{"formula": "SiH4 adsorbed on AlN(0001) with OH on 3/4 of the top Al atoms and H2O on the remaining 1/4", "case": "coverage 1.00 per nm², intact", "xc": "r²SCAN+rVV10", "remark": "the slab has an unscreened polarization field; the surface is metastable, as it has a lower form", "nearest nonbonded approach of adsorbate Si to surface O [Å]": 3.15, "largest-magnitude change in Si-H bond length on adsorption (signed) [Å]": 0.003}
{"formula": "SiH3(NMe2) adsorbed on bare α-MoO3(010)", "case": "coverage 0.77 per nm², intact", "xc": "r²SCAN+rVV10", "remark": "the gap nearly closes, so it's sensitive to the cell and method; at best metastable, as a reacted form is lower in r2SCAN+rVV10", "nearest nonbonded approach of adsorbate Si to surface O [Å]": 3.05, "largest-magnitude change in Si-N bond length on adsorption (signed) [Å]": 0.022, "largest-magnitude change in Si-H bond length on adsorption (signed) [Å]": -0.019}
{"formula": "SiF4 adsorbed on amorphous SiO2 functionalized with Si-CH3 groups at 4.1 per nm²", "case": "coverage 0.69 per nm², intact", "xc": "r²SCAN+rVV10", "remark": "one small patch, and a learned potential made the glass", "nearest nonbonded approach of adsorbate Si to surface O [Å]": 3.18, "largest-magnitude change in Si-F bond length on adsorption (signed) [Å]": 0.004}
{"formula": "SiH2Cl2 adsorbate on OH/NH-terminated β-Si3N4(0001) (6.0 OH nm⁻², 6.0 NH nm⁻²)", "case": "coverage 0.67 per nm², intact", "xc": "r²SCAN+rVV10", "remark": "the surface is metastable, as it has a lower form", "nearest nonbonded approach of adsorbate Si to surface O [Å]": 3.27, "largest-magnitude change in Si-Cl bond length on adsorption (signed) [Å]": -0.002, "largest-magnitude change in Si-H bond length on adsorption (signed) [Å]": -0.002}